With hybrid DFT (HSE06), we obtain for Pt on Si's site in 4H-SiC (P63mc) (4H polytype, charge -1, spin 3/2, on the hexagonal site of Si, about C3v symmetry, nucleus: C with 3 Si at 1.84 Å and 1 Pt at 2.09 Å, 2.09 Å from the atom with the most spin) a principal ¹³C hyperfine value (smallest in size) of 6.98 MHz, a principal ¹³C hyperfine value (middle in size) of 6.98 MHz, a principal ¹³C hyperfine value (largest in size) of 25.4 MHz and a core-polarization part of the isotropic ¹³C hyperfine coupling of -8.01 MHz. Calculations on substitutional N adjacent to substitutional S in diamond (C) (charge 0, spin 1/2, about Cs symmetry, nucleus: C with 4 C at 1.54 to 1.56 Å, 2.47 Å from the atom with the most spin, mean of 2 alike) with hybrid DFT (HSE06) (remark: this charge is never the stable one) yield a principal ¹³C hyperfine value (smallest in size) of 50.4 MHz, a principal ¹³C hyperfine value (middle in size) of 50.6 MHz, a principal ¹³C hyperfine value (largest in size) of 52.0 MHz and a core-polarization part of the isotropic ¹³C hyperfine coupling of 1.50 MHz.